{"compound": "copper metavanadate", "space_group": "P-1", "method": "PBEsol+U", "total magnetic moment per atom [μB per atom]": 0.11}
{"compound": "silver chromium thiophosphate", "space_group": "P2/c", "system": "+1.2% uniaxial strain parallel to [001]", "method": "HSE06", "remark": "not the ground state", "total magnetic moment per atom [μB per atom]": 0.30}
{"compound": "Rb4MoS4", "space_group": "P-43m", "method": "LDA", "total magnetic moment per atom [μB per atom]": 0.22}
{"compound": "Ti2Co3Al", "space_group": "P4/mmm", "system": "-2.25% biaxial strain parallel to (001)", "method": "LDA", "remark": "doubtful", "total magnetic moment per atom [μB per atom]": 0.00}
{"compound": "MnFeCo20Cu2", "space_group": "Amm2", "method": "HSE06", "total magnetic moment per atom [μB per atom]": 1.78}
{"compound": "Ti2Cr2CN3", "space_group": "Cmm2", "system": "+1.5% uniaxial strain parallel to [001]", "method": "r2SCAN", "total magnetic moment per atom [μB per atom]": 0.00}
{"compound": "MnFe2", "space_group": "Fmmm", "system": "-0.8% biaxial strain in the (001) plane", "method": "LDA (VWN)", "total magnetic moment per atom [μB per atom]": 1.57}
{"compound": "RuCo3GeSi3", "space_group": "R3", "system": "-1% biaxial strain parallel to (0001)", "method": "LDA", "total magnetic moment per atom [μB per atom]": 0.08}
{"compound": "InGaCuO4", "space_group": "R3m", "method": "HSE06", "total magnetic moment per atom [μB per atom]": 0.14}
{"compound": "Heusler ZrCo2Sn", "space_group": "Fm-3m", "method": "LDA", "total magnetic moment per atom [μB per atom]": 0.44, "lab value": "saturation moment per atom = 0.378 μB (L2_1)"}
{"compound": "Sr2CoReO6", "space_group": "I4/m", "method": "PBEsol", "total magnetic moment per atom [μB per atom]": 0.20}
{"compound": "MgPbMn2Te4", "space_group": "R3m", "system": "on the lattice of MgHgMn2Te4", "method": "HSE06", "total magnetic moment per atom [μB per atom]": 1.25}
{"compound": "BaSrScFeO6", "space_group": "F-43m", "system": "keeping the BaSrLaFeO6 lattice", "method": "HSE06", "total magnetic moment per atom [μB per atom]": 0.30}
{"compound": "MnFe14Si", "space_group": "Cmmm", "system": "+0.75% uniaxial strain parallel to [100]", "method": "PBEsol", "total magnetic moment per atom [μB per atom]": 1.83}
{"compound": "NbWCo10", "space_group": "P312", "system": "4.5 GPa", "method": "PBEsol", "total magnetic moment per atom [μB per atom]": 0.69}
{"compound": "BaCoSeSO8", "space_group": "Cm", "system": "120° magnetic spiral", "method": "vdW-DF-cx+U", "total magnetic moment per atom [μB per atom]": 0.00}
{"compound": "Sr2FeWO6", "space_group": "Fm-3m", "system": "spins ferromagnetic", "method": "r2SCAN", "total magnetic moment per atom [μB per atom]": 0.40}
{"compound": "Co4Cu3", "space_group": "I4/mmm", "system": "-3% uniaxial strain parallel to [100]", "method": "r2SCAN", "total magnetic moment per atom [μB per atom]": 1.00}
{"compound": "MnSn6", "space_group": "Cmcm", "method": "PBEsol", "total magnetic moment per atom [μB per atom]": 0.44}
{"compound": "RhMn", "space_group": "Pm-3m", "method": "PBEsol", "remark": "not the ground state", "total magnetic moment per atom [μB per atom]": 0.00}
{"compound": "wolframite-type NiMoO4", "space_group": "P2/c", "system": "at 10 GPa", "method": "PBEsol", "total magnetic moment per atom [μB per atom]": 0.33}
{"compound": "Sc3HfCo4", "space_group": "Pmmm", "system": "ferromagnetic (100) planes stacked antiferromagnetically", "method": "GAM", "total magnetic moment per atom [μB per atom]": 0.00}
{"compound": "IrCo4Ni2", "space_group": "R3m", "method": "r2SCAN", "total magnetic moment per atom [μB per atom]": 1.32}
{"compound": "V2InO6", "space_group": "C2/m", "system": "+0.75% biaxial strain parallel to (001)", "method": "r2SCAN", "total magnetic moment per atom [μB per atom]": 0.11}
{"compound": "Cu2MnHfS4", "space_group": "I-42m", "system": "+2% biaxial strain in the (010) plane, other dimensions held", "method": "vdW-DF-C09", "total magnetic moment per atom [μB per atom]": 0.00}
{"compound": "Pt3Co2", "space_group": "Cmmm", "method": "AM05", "total magnetic moment per atom [μB per atom]": 1.00}
{"compound": "Rh4NiCu", "space_group": "P3m1", "system": "-2.4% uniaxial strain along [0001]", "method": "SCAN+rVV10", "total magnetic moment per atom [μB per atom]": 0.35}
{"compound": "CrRh2Ni9", "space_group": "P4/mmm", "method": "r2SCAN", "total magnetic moment per atom [μB per atom]": 0.94}
{"compound": "DyIBr", "space_group": "P21/m", "system": "on the lattice of LaIBr", "method": "r2SCAN+D3(BJ)", "total magnetic moment per atom [μB per atom]": 1.45}
{"compound": "RuPt2AgCu4", "space_group": "R-3m", "system": "+1% biaxial strain in the (11-20) plane", "method": "PBEsol", "total magnetic moment per atom [μB per atom]": 0.25}
{"compound": "YbFe2Ge2", "space_group": "I4/mmm", "system": "in the ferromagnetic phase", "method": "BLYP", "remark": "4f moments left out", "total magnetic moment per atom [μB per atom]": 0.67}
{"compound": "L10 PtMn", "system": "under biaxial strain of +3% in the (100) plane, other dimensions fixed", "method": "MS-PBEl", "total magnetic moment per atom [μB per atom]": 0.00}